DFT results

## LiCd2Br2Cl3 (space group No. 156)
DFT (r2SCAN) results
electronic dielectric permittivity ε_el (r2SCAN meta-GGA): 3.26

## LaCuS2 (space group No. 14)
DFT (r2SCAN) results
electronic dielectric permittivity ε_el (r2SCAN meta-GGA): 8.31

## SrSn3F8 (space group No. 99)
DFT (r2SCAN) results
electronic dielectric permittivity ε_el (r2SCAN meta-GGA): 3.56

## α-silver gallate (space group No. 166)
DFT (r2SCAN) results
electronic dielectric permittivity ε_el (r2SCAN meta-GGA): 5.54

## NaSnCl3 (space group R3c)
DFT (r2SCAN) results
electronic dielectric permittivity ε_el (r2SCAN meta-GGA): 3.29

## K3BP2 (space group No. 15)
DFT (r2SCAN) results
electronic dielectric permittivity ε_el (r2SCAN meta-GGA): 4.05

## K2Ni3Te4 (space group No. 69)
DFT (r2SCAN) results
electronic dielectric permittivity ε_el (r2SCAN meta-GGA): 9.97

## NaIrS2 (space group Fd-3m)
DFT (r2SCAN) results
electronic dielectric permittivity ε_el (r2SCAN meta-GGA): 8.83

## CsHg2Cl5 (space group No. 140)
DFT (r2SCAN) results
electronic dielectric permittivity ε_el (r2SCAN meta-GGA): 3.01

## Ca2MgWO6 (space group P21/c)
DFT (r2SCAN) results
electronic dielectric permittivity ε_el (r2SCAN meta-GGA): 4.08

## Rb2RhInH6 (space group Fm-3m)
DFT (r2SCAN) results
electronic dielectric permittivity ε_el (r2SCAN meta-GGA): 9.51

## BaBiO2Cl (space group No. 63)
DFT (r2SCAN) results
electronic dielectric permittivity ε_el (r2SCAN meta-GGA): 3.94